Calculated properties

LaMnFeSi2 (I-4m2) by PBEsol+DMFT -> largest lasting moment of a d shell in the paramagnet 2.718 μB, largest instantaneous moment of a d shell 3.096 μB
MnRh5In4 (110) (P4/mmm), 4.5 Å thick by PBEsol+DMFT -> largest lasting moment of a d shell in the paramagnet 3.961 μB, largest instantaneous moment of a d shell 4.066 μB
stannite Ag2ZnSnS4, Cr_Ag center, with 25% chromium by PBEsol+DMFT -> largest lasting moment of a d shell in the paramagnet 4.688 μB, largest instantaneous moment of a d shell 4.722 μB
Sc4CoAl3 (P4/mmm), Ir_Co center, substitution level 1/4 by PBEsol+DMFT -> largest lasting moment of a d shell in the paramagnet 0.684 μB, largest instantaneous moment of a d shell 1.559 μB
NiSe2O5 (C2/c) by PBEsol+DMFT -> largest lasting moment of a d shell in the paramagnet 1.878 μB, largest instantaneous moment of a d shell 1.913 μB
MnCr2GeS6 (R3) by PBEsol+DMFT -> largest lasting moment of a d shell in the paramagnet 4.624 μB, largest instantaneous moment of a d shell 4.666 μB
CaMn2As2 (P-3m1), Se_As center, substitution level 1/12 by PBEsol+DMFT -> largest lasting moment of a d shell in the paramagnet 4.641 μB, largest instantaneous moment of a d shell 4.681 μB
Hf3Ti3In2 (Pmm2) by PBEsol+DMFT -> largest lasting moment of a d shell in the paramagnet 0.254 μB, largest instantaneous moment of a d shell 1.673 μB, mass enhancement of the quasiparticles 1.186